Calculated properties

r2SCAN predicts that layered hexagonal AlN co-doped with 8.33 cat% Ga and 8.33 cat% La, held flat (stress-free, one quasi-random Al40Ga4La4N48 cell) (remark: not checked against measurements) has a cell length a of 3.373 Å and a c lattice parameter of 4.376 Å.